Simulation summary

hybrid DFT (HSE06) run on TaNi4Ga(010) slab in C2/m, 15.5 Å film (remark: doubtful: it includes the strain energy of another functional's geometry) finished: γ_surf = 2.4 J m-2
hybrid DFT (HSE06) run on Ti4GaC2Se(11-20) slab in P-6m2, 6.3 Å film (remark: doubtful: it includes the strain energy of another functional's geometry) finished: γ_surf = 2.2 J m-2